First-principles data

Calculations on a zinc–iron defect pair (Zn<sub>Ga</sub>–Fe<sub>Ga</sub>) in alpha-gallium(III) nitride (charge 0, spin 2, about C1 symmetry, nucleus: Ga with 4 N at 1.94 to 1.99 Å, 3.19 Å from the atom with the most spin) with HSE06 (remark: the isotropic part lacks core polarization) yield an isotropic ⁶⁹Ga hyperfine coupling a of 13.1 MHz and an axial ⁶⁹Ga hyperfine coupling b (A∥ = a + 2b) of 0.43 MHz.